Computed values

## VTeI in I-4m2
DFT (r2SCAN) results
density: 5.66 g/cm³
energy above competing phases: 84 meV/atom
cohesive energy: 3.35 eV/atom

## SrTe$_{2}$ in #140
DFT (r2SCAN) results
density: 5.39 g/cm³
energy above competing phases: 22 meV/atom
cohesive energy: 3.45 eV/atom

## Zn$_{2}$Ge$_{2}$AsP$_{3}$ in #5
DFT (r2SCAN) results
density: 4.49 g/cm³
energy above competing phases: 4 meV/atom
cohesive energy: 3.24 eV/atom

## Ca$_{2}$Cu$_{3}$Si$_{5}$ in #72
DFT (r2SCAN) results
density: 4.23 g/cm³
energy above competing phases: 52 meV/atom
cohesive energy: 4.27 eV/atom
states at Fermi level: 0.23 per eV per atom

## BaLa8Ir5 in I4/m
DFT (r2SCAN) results
density: 8.21 g/cm³
energy above competing phases: 175 meV/atom
cohesive energy: 5.43 eV/atom
states at Fermi level: 0.89 per eV per atom

## NdCoSi$_{3}$ in #107
DFT (r2SCAN) results
density: 5.88 g/cm³
energy above competing phases: -2 meV/atom
states at Fermi level: 0.34 per eV per atom

## InAlO$_{2}$ in #166
r2SCAN+rVV10 results
density: 6.21 g/cm³
energy above competing phases: 60 meV/atom
cohesive energy: 5.47 eV/atom
states at Fermi level: 0.00 per eV per atom

## Ca2HfO4 in P42/ncm
DFT (r2SCAN) results
density: 5.51 g/cm³
energy above competing phases: 69 meV/atom
cohesive energy: 6.59 eV/atom

## Sr$_{4}$ZrN$_{4}$ in #2
r2SCAN+rVV10 results
density: 4.71 g/cm³
energy above competing phases: -44 meV/atom
cohesive energy: 4.84 eV/atom

## CsICl2 in R-3m
optB86b-vdW results
density: 3.98 g/cm³
energy above competing phases: -46 meV/atom
expt.: density 3.86 g/cm³

## La$_{3}$NiAu$_{3}$ in #148
r2SCAN+rVV10 results
density: 10.51 g/cm³
energy above competing phases: 59 meV/atom
cohesive energy: 4.82 eV/atom
states at Fermi level: 0.77 per eV per atom

## Li2NiIn in F-43m
r2SCAN+rVV10 results
density: 5.37 g/cm³
energy above competing phases: 76 meV/atom
cohesive energy: 2.88 eV/atom
states at Fermi level: 0.45 per eV per atom

## Fe$_{2}$IrGa in #216
DFT (r2SCAN) results
density: 11.97 g/cm³
energy above competing phases: 22 meV/atom
cohesive energy: 5.08 eV/atom
states at Fermi level: 0.63 per eV per atom

## Ti2CuSi4 in Cmcm
DFT (r2SCAN) results
density: 4.65 g/cm³
energy above competing phases: -6 meV/atom
cohesive energy: 5.05 eV/atom
states at Fermi level: 0.31 per eV per atom

## cubic YbF$_{2}$
DFT (r2SCAN) results
density: 8.22 g/cm³
energy above competing phases: -358 meV/atom
cohesive energy: 5.29 eV/atom
expt.: density 7.985 g/cm³ (293 K)

## CuGaSiSe4 in I-4
DFT (r2SCAN) results
density: 4.86 g/cm³
energy above competing phases: 8 meV/atom
cohesive energy: 3.62 eV/atom
expt.: CuGaSiSe4 (tetragonal): density 4.71 g/cm³ (calculated from X-ray cell)

## CaZrGeO$_{5}$ in #2
DFT (r2SCAN) results
density: 4.43 g/cm³
energy above competing phases: 10 meV/atom
cohesive energy: 6.21 eV/atom

## InGeTe2 in R-3m
r2SCAN+rVV10 results
density: 6.60 g/cm³
energy above competing phases: 91 meV/atom
cohesive energy: 3.12 eV/atom
states at Fermi level: 0.38 per eV per atom

## C15 CaRh$_{2}$
DFT-PBEsol results
density: 7.90 g/cm³
energy above competing phases: 12 meV/atom
states at Fermi level: 1.25 per eV per atom

## CaHg$_{4}$ in #87
r2SCAN+rVV10 results
density: 11.68 g/cm³
energy above competing phases: 22 meV/atom
cohesive energy: 1.38 eV/atom
states at Fermi level: 0.36 per eV per atom

## HfMoN2 in P-6m2
hybrid DFT (HSE06) results
density: 11.63 g/cm³
energy above competing phases: 259 meV/atom

## Ta$_{3}$W$_{5}$ in #166
DFT (r2SCAN) results
density: 18.31 g/cm³
energy above competing phases: 18 meV/atom
cohesive energy: 8.06 eV/atom
states at Fermi level: 0.47 per eV per atom

## Cu2GeTe3 in Imm2
r2SCAN+rVV10 results
density: 6.11 g/cm³
energy above competing phases: 15 meV/atom
cohesive energy: 3.40 eV/atom
states at Fermi level: 0.155 per eV per atom
expt.: Cu2GeTe3 (phase not stated): density 5.92 g/cm³

## dolomite CaMg(CO$_{3}$)$_{2}$ in #148
r2SCAN+rVV10 results
density: 2.91 g/cm³
energy above competing phases: -2 meV/atom
cohesive energy: 6.03 eV/atom
expt.: density 2.87 g/cm³ (dolomite)